TlAlK₂Te₄ [I-42m, no. 121] by DFT (r2SCAN) (remark: doubtful) -> static dielectric constant ε0 11.6
Al₃Ta₂ [Fdd2, no. 43] by DFT (r2SCAN) -> volume per atom 16.0 Å3/atom
W2Si [P-3m1], on the lattice of W2Al by DFT (r2SCAN) -> product of resistivity and electron mean free path in the ab plane 7.422 10⁻¹⁶ Ω m², ρ0λ along c 5.531 10⁻¹⁶ Ω m²
Al₂In₂N₃P [Pmm2, no. 25] by hybrid DFT (HSE06) (remark: without LO-TO splitting) -> highest phonon wavenumber at q = 0 (without LO–TO splitting) 644 cm^-1
Al₃Cu₂CoCa₃Sr₃ [Cm, no. 8], under 2 GPa pressure by DFT-PBEsol (remark: without LO-TO splitting) -> highest phonon wavenumber at q = 0 (without LO–TO splitting) 321 cm^-1
Li2SnGeSe2S2 [Cm] by DFT (r2SCAN) -> direction-averaged hole mass mh (harmonic mean) 0.512 m_0, Γ-point frequency of the computational cell's topmost phonon branch 367.0 cm^-1
NiAsSe [Pmn2₁, no. 31] by r2SCAN+rVV10 -> formation energy per atom -0.34 eV per atom
GaInS₂Se [Cm, no. 8], +0.75% (001) biaxial strain by DFT-PBEsol -> volume per atom 24.5 Å3/atom
CGe₃Si₆ [Imm2, no. 44] by DFT (r2SCAN) -> formation energy per atom 0.24 eV per atom
ZnTi [Cmmm, no. 65] by hybrid DFT (HSE06) -> calculated Eg 0.00 eV
SnAl₂ZnO₆ [P-3m1, no. 164], +1.6% (0001) biaxial strain by MACE-MPA-0+D3(BJ) (machine-learned potential) -> energy relative to the unstrained structure 5.300 meV per atom, mean biaxial stress (tension positive) 4.544 GPa
AgLu₃O₆ [P2/m, no. 10] by hybrid DFT (HSE06) -> calculated Eg 2.21 eV
Nb₃TaN₄O₄ [Cm, no. 8] by hybrid DFT (HSE06) -> calculated Eg 2.82 eV
ZnIr₂V [P4/mmm, no. 123], -1% (001) biaxial strain by vdW-DF-C09 -> DOS near EF (about ±0.2 eV) 0.755 states/eV per atom, avg. Fermi velocity vF 5.033 10⁵ m/s
CrCu₂S₄ [P-42m, no. 111], +1% (001) biaxial strain by r2SCAN+rVV10 (remark: without LO-TO splitting) -> highest phonon wavenumber at q = 0 (without LO–TO splitting) 478 cm^-1
Ga₅AgSc₃ [P-62m, no. 189] by hybrid DFT (HSE06) -> formation energy per atom -0.59 eV per atom
InLuS₂ [R3m, no. 160] by DFT (r2SCAN) -> D_calc 5.950 g/cm^3, average nearest-neighbour interatomic distance 2.788 Å, lattice parameter along the a axis 3.873 Å, unit-cell parameter c 22.81 Å, avg. NN distance at the S site (3 neighbors) 2.686 Å
TlMgSbCl₆ [P312, no. 149] by rVV10+SOC (remark: doubtful: it relaxed to a cell whose proportions differ from the given one's by over 8%) -> formation energy per atom -1.40 eV per atom
GaInPAs [P3m1, no. 156], +1.6% (10-10) biaxial strain, out-of-plane dimension fixed by DFT (r2SCAN) -> energy relative to the unstrained structure 6.361 meV per atom, mean biaxial stress (tension positive) 2.531 GPa
ScBr2I [C2/m] by rVV10 (remark: doubtful: it relaxed to a cell whose proportions differ from the given one's by over 8%) -> volume per atom 30.7 Å3/atom
Al₂In₂P₃As [R3m, no. 160], +2% strain along the [0001] axis, no transverse cell relaxation by GFN1-xTB (tight binding) -> energy relative to the unstrained structure 3.164 meV per atom, uniaxial stress (tension positive) 2.153 GPa
Nb2MoZn [P4/mmm] by DFT-PBEsol -> bulk modulus 190 GPa
GaZnSbS [Cm, no. 8] by DFT-PBEsol -> Γ-point frequency of the computational cell's topmost phonon branch 308.3 cm^-1
KN₃ [R-3m, no. 166] by mBJ (remark: doubtful) -> direction-averaged hole mass mh (harmonic mean) 3.930 m_0
Ca2CdSO6 [R-3] by B3LYP -> calculated Eg (direct) 4.337 eV
Ta5NbC4 [P4/m], at 3 GPa by DFT (LDA) -> DOS near EF (about ±0.2 eV) 0.421 states/eV per atom
Ga₂Tl₂S₃Te [P3m1, no. 156] by HLE17 -> direction-averaged hole mass mh (harmonic mean) 0.409 m_0
Mo₂Nb₂CN₃ [Pm, no. 6] by DFT (r2SCAN) -> avg. NN distance at the Mo site (6 neighbors) 2.196 Å
GaZnAl₄ [P4/mmm, no. 123] by DFT-PBEsol -> bulk modulus 78 GPa
Li6AsO5I [F-43m] by vdW-DF2 -> isotropic Poisson ratio (VRH) 0.237, vL (polycrystal) 5.520 km/s, S-wave velocity of the polycrystalline material 3.240 km/s, Debye temperature ΘD from the average sound velocity 457.7 K
Na₂KSbO₄ [I-42m, no. 121] by SevenNet-0+D3(BJ) (machine-learned potential) -> elastic stiffness c44 17.18 GPa, isotropic Poisson ratio (VRH) 0.308, vL (polycrystal) 4.087 km/s, S-wave velocity of the polycrystalline material 2.152 km/s, Debye temperature ΘD from the average sound velocity 282.2 K
MoTa [Fd-3m, no. 227] by OFR2 -> DOS near EF (about ±0.2 eV) 0.708 states/eV per atom, avg. Fermi velocity vF 6.754 10⁵ m/s